Computed values

vtms adsorbed on Cu(111), vtms: vinyltrimethylsilane, SiC5H12 / detailed balance with unit sticking on r²SCAN+rVV10//rev-vdW-DF2 (remark: the same calculation in rev-vdW-DF2 missed its lab check on binding energies) / log10 of the desorption rate constant in s⁻¹ at 200 °C 8.2 / log10 of the desorption rate constant in s⁻¹ at 300 °C 9.7 / log10 of the desorption rate constant in s⁻¹ at 400 °C 10.8
zinc-blende SiGe (F-43m), P on Si's site next to interstitial F, an ordered alloy, charge 0, atom: F with 1 Si at 1.84 Å, part of the defect / HSE06 ΔSCF on r²SCAN geometries (remark: such values missed their lab check, which had only other elements; one k-point can split like atoms by about 0.3 eV) / F 1s core-level shift with respect to the fluorine interstitial in the -1 charge state 0.32 eV
gas-phase dissociation InCl3(thf) → InCl2(thf) + Cl, thf: tetrahydrofuran / r²SCAN-D4//ωB97X-D3(BJ) (remark: not checked against measurements) / ΔE_diss(0 K) 3.93 eV
gaseous MoH(CO)⁻, quintet, anion of: carbonylhydridomolybdenum / r²SCAN-D4//ωB97X-D3(BJ) (remark: a ground state's spin is unsure) / electronic energy of the S = 1 state relative to the S = 2 state 0.11 eV